First-principles data

- scandium aluminum nitride ScAl3N4 (No. 221), +1% axial strain in the [110] direction: r²SCAN0 calculated E_gap 4.46 eV
- niobium tungsten oxide Nb3WO8 (No. 10), -3% [010] uniaxial strain, lateral dimensions fixed: PET-MAD-S 1.6 (machine-learned potential) strain energy 11.24 meV atom⁻¹, uniaxial stress σ (positive in tension) -10.88 GPa
- InGaS2 (P-3m1): PBE+D3(BJ) a 3.723 Å, lattice parameter c 15.87 Å, ρ_calc 4.334 g/cm^3, avg. NN distance rNN 2.442 Å, shortest Ga–neighbor distance in the first coordination shell 2.385 Å, largest Ga–ligand distance in the first coordination shell 2.626 Å
- Hg4ZnS2Se3 (Imm2): PET-OMat-S+D3(BJ) (machine-learned potential) mean atomic volume 26.5 Å3/atom
- yttrium aluminum nitride YAl2N3 (No. 71): PBE mean atomic volume 10.9 Å3/atom
- lead palladium telluride PbPd3Te4 (No. 47): LAK (remark: doubtful: it includes the strain energy of another functional's geometry) formation energy from the elements -0.19 eV atom⁻¹
- cadmium mercury fluoride Cd2HgF6 (No. 12): PBEsol conduction-band effective mass 0.35 m_0
- Co4NiIrCu2 (P2/m): PBEsol mean atomic volume 11.2 Å3/atom
- indium scandium nitride In3ScN4 (No. 7), fixed In3AlN4 cell: PBEsol conduction-band effective mass 0.18 m_0
- mercury tin selenide HgSnSe2 (No. 166): LDA (VWN) mean density of states in a window of roughly ±0.2 eV centred on EF 0.410 states/eV per atom, Fermi-surface average of vF 6.552 10⁵ m/s
- tantalum germanide TaGe (No. 194): r2SCAN Voigt–Reuss–Hill shear modulus 21.76 GPa, aggregate Young's modulus Y (VRH) 61.68 GPa
- tungsten iridium oxide WIrO4 (No. 47), +1% axial strain in the [100] direction: r2SCAN calculated E_gap 0.00 eV
- wurtzite BP (P63mc): WC calculated E_gap 0.87 eV; vs lab value: BP (sphalerite): band gap 2.1 eV (298 K, approximate)
- zinc blende gallium nitride: GW (G0W0 from PBE) calculated E_gap 2.50 eV; vs lab value: band gap 3.3 eV (zincblende, 0 K)
- 1T-WS2 (P-3m1): r²SCAN+rVV10 mean density of states in a window of roughly ±0.2 eV centred on EF 0.355 states/eV per atom, Fermi-surface average of vF 4.612 10⁵ m/s
- cadmium mercury zinc sulfide CdHgZn2S4 (No. 156), (0001) plane strained biaxially by -1%: PBE conduction-band effective mass 0.11 m_0
- antimony sulfobromide (No. 62), (100) plane strained biaxially by +2.4%: PET-MAD-S 1.6+D3(BJ) (machine-learned potential) strain energy 3.936 meV atom⁻¹, mean in-plane normal stress in the tension-positive convention 0.954 GPa
- NaPb (P4/mmm): r2SCAN (remark: without LO-TO splitting) highest optical phonon frequency at Γ 158 1/cm
- GeCrTe3, sheet: PBE ionization potential (IP) 4.80 eV
- PtGeSTe (No. 160): r2SCAN ρ_calc 8.809 g/cm^3, avg. NN distance rNN 2.646 Å, a 3.889 Å, lattice parameter c 18.45 Å, avg. NN distance at the Pt site (3 neighbors) 2.611 Å
- hafnium zirconium sulfide HfZrS4 (No. 119): r2SCAN calculated E_gap 0.75 eV
- GaAlBN3 (No. 156), under 1.5 GPa: PBE mean atomic volume 9.4 Å3/atom
- 2H-copper gallium oxide (No. 194), under biaxial strain of +2% in the (0001) plane, other dimensions fixed: r2SCAN lowest q = 0 optical phonon frequency ν_opt (minus sign if imaginary) 55.23 1/cm, mean high-frequency relative permittivity 5.396, n_avg (long-wavelength limit, mean over directions) 2.323
- titanium tungsten niobium oxide TiW2NbO8 (No. 47), +3% axial strain in the [010] direction: r2SCAN a 2.787 Å, b-axis length 7.062 Å, lattice parameter c 6.934 Å, ρ_calc 7.744 g/cm^3, avg. NN distance rNN 1.998 Å, shortest W–neighbor distance in the first coordination shell 1.964 Å